With DFT (r2SCAN), we obtain for Mg8NiCu2 in C2/m a ratio of absorption cross-section to particle volume for a small sphere suspended in water at wavelengths of 400 to 700 nm of 11 μm²/μm³ and a ratio of absorption cross-section to particle volume for a small sphere suspended in water at wavelengths of 700 to 1350 nm of 3.3 μm²/μm³.
Calculations on Ag3Zn3In in P63/m, No. 176 with DFT (r2SCAN) yield a ratio of absorption cross-section to particle volume for a small sphere suspended in water at wavelengths of 400 to 700 nm of 11 μm²/μm³ and a ratio of absorption cross-section to particle volume for a small sphere suspended in water at wavelengths of 700 to 1350 nm of 3.1 μm²/μm³.
With DFT (r2SCAN), we obtain for V2W3Mo4 in P-3m1, No. 164 a ratio of absorption cross-section to particle volume for a small sphere suspended in water at wavelengths of 400 to 700 nm of 10 μm²/μm³ and a ratio of absorption cross-section to particle volume for a small sphere suspended in water at wavelengths of 700 to 1350 nm of 4.0 μm²/μm³.
Calculations on Co2Si3P in P-4m2, No. 115 with DFT (r2SCAN) yield a ratio of absorption cross-section to particle volume for a small sphere suspended in water at wavelengths of 400 to 700 nm of 13 μm²/μm³ and a ratio of absorption cross-section to particle volume for a small sphere suspended in water at wavelengths of 700 to 1350 nm of 12 μm²/μm³.
Calculations on Sc2NiGe3 in Cm with DFT (r2SCAN) yield a ratio of absorption cross-section to particle volume for a small sphere suspended in water at wavelengths of 400 to 700 nm of 13 μm²/μm³ and a ratio of absorption cross-section to particle volume for a small sphere suspended in water at wavelengths of 700 to 1350 nm of 5.0 μm²/μm³.
With DFT (r2SCAN), we obtain for MgTiPtGa in F-43m, No. 216 a ratio of absorption cross-section to particle volume for a small sphere suspended in water at wavelengths of 400 to 700 nm of 14 μm²/μm³ and a ratio of absorption cross-section to particle volume for a small sphere suspended in water at wavelengths of 700 to 1350 nm of 5.7 μm²/μm³.
Calculations on CeCo2Si2 in I4/mmm with DFT (r2SCAN) yield a ratio of absorption cross-section to particle volume for a small sphere suspended in water at wavelengths of 400 to 700 nm of 19 μm²/μm³ and a ratio of absorption cross-section to particle volume for a small sphere suspended in water at wavelengths of 700 to 1350 nm of 6.0 μm²/μm³.
Calculations on Th3Al2 in P4/mbm, No. 127 with DFT (r2SCAN) yield a ratio of absorption cross-section to particle volume for a small sphere suspended in water at wavelengths of 400 to 700 nm of 11 μm²/μm³ and a ratio of absorption cross-section to particle volume for a small sphere suspended in water at wavelengths of 700 to 1350 nm of 3.2 μm²/μm³.
Calculations on Ba4Zn3Ga in Pmm2 with DFT (r2SCAN) yield a ratio of absorption cross-section to particle volume for a small sphere suspended in water at wavelengths of 400 to 700 nm of 25 μm²/μm³ and a ratio of absorption cross-section to particle volume for a small sphere suspended in water at wavelengths of 700 to 1350 nm of 5.9 μm²/μm³.
With DFT (r2SCAN), we obtain for Sc4RuAl in F-43m, No. 216 a ratio of absorption cross-section to particle volume for a small sphere suspended in water at wavelengths of 400 to 700 nm of 15 μm²/μm³ and a ratio of absorption cross-section to particle volume for a small sphere suspended in water at wavelengths of 700 to 1350 nm of 5.0 μm²/μm³.
With DFT (r2SCAN), we obtain for Li2PdGa in F-43m, No. 216 a ratio of absorption cross-section to particle volume for a small sphere suspended in water at wavelengths of 400 to 700 nm of 42 μm²/μm³ and a ratio of absorption cross-section to particle volume for a small sphere suspended in water at wavelengths of 700 to 1350 nm of 1.4 μm²/μm³.
With DFT (r2SCAN), we obtain for MgIn2Sn2 in P4/mbm a ratio of absorption cross-section to particle volume for a small sphere suspended in water at wavelengths of 400 to 700 nm of 7.1 μm²/μm³ and a ratio of absorption cross-section to particle volume for a small sphere suspended in water at wavelengths of 700 to 1350 nm of 2.1 μm²/μm³.
With DFT (r2SCAN), we obtain for Sc2Ir3In in P-3m1 a ratio of absorption cross-section to particle volume for a small sphere suspended in water at wavelengths of 400 to 700 nm of 18 μm²/μm³ and a ratio of absorption cross-section to particle volume for a small sphere suspended in water at wavelengths of 700 to 1350 nm of 4.0 μm²/μm³.
With DFT (r2SCAN), we obtain for Mg4Ni5Bi4 in R3m a ratio of absorption cross-section to particle volume for a small sphere suspended in water at wavelengths of 400 to 700 nm of 14 μm²/μm³ and a ratio of absorption cross-section to particle volume for a small sphere suspended in water at wavelengths of 700 to 1350 nm of 10 μm²/μm³.
Calculations on U3Si in I4/mcm, No. 140 with DFT (r2SCAN) yield a ratio of absorption cross-section to particle volume for a small sphere suspended in water at wavelengths of 400 to 700 nm of 9.5 μm²/μm³ and a ratio of absorption cross-section to particle volume for a small sphere suspended in water at wavelengths of 700 to 1350 nm of 2.4 μm²/μm³.
With DFT (r2SCAN), we obtain for Sr3Au4Zn7 in C2/m, No. 12 a ratio of absorption cross-section to particle volume for a small sphere suspended in water at wavelengths of 400 to 700 nm of 21 μm²/μm³ and a ratio of absorption cross-section to particle volume for a small sphere suspended in water at wavelengths of 700 to 1350 nm of 3.9 μm²/μm³.